DFT results

formula  space group  functional  electronic specific heat coefficient γ [mJ/(mol K²)]
YPt<sub>7</sub>Ge<sub>2</sub>  I4/mmm, #139  PBEsol with the coupling to phonons  7.91
La<sub>3</sub>S<sub>4</sub>  I-43d, #220  PBEsol with the coupling to phonons  38.50
ZrGe2  Cmcm  PBEsol with the coupling to phonons  2.64
CaNbN2  R-3m  PBEsol with the coupling to phonons  7.85
La2SeCl2  R-3m  PBEsol with the coupling to phonons  7.03
platinum digermanide (PtGe<sub>2</sub>)  Pnnm, #58  PBEsol with the coupling to phonons  3.32
NaCl-type dysprosium monoselenide  -  PBEsol with the coupling to phonons  3.86
In3S4  Fd-3m  PBEsol with the coupling to phonons  12.28
ScAl<sub>2</sub>Ge  I4/mmm, #139  PBEsol with the coupling to phonons  3.36
Ti<sub>3</sub>AlC<sub>4</sub>  Pm-3m, #221  PBEsol with the coupling to phonons  9.60
CaSn<sub>3</sub>  Pm-3m, #221  PBEsol with the coupling to phonons  3.48
Hf2Ti2C3  R-3m  PBEsol with the coupling to phonons  8.09
Sr3Cu2Si3  Amm2  PBEsol with the coupling to phonons  20.09
Ti<sub>4</sub>GeN<sub>2</sub>  Cmcm, #63  PBEsol with the coupling to phonons  9.67
calcium nickel nitride (CaNiN)  P4<sub>2</sub>/mmc, #131  PBEsol with the coupling to phonons  3.28
LaRhGa<sub>4</sub>Ge<sub>2</sub>  P4/mmm, #123  PBEsol with the coupling to phonons  9.40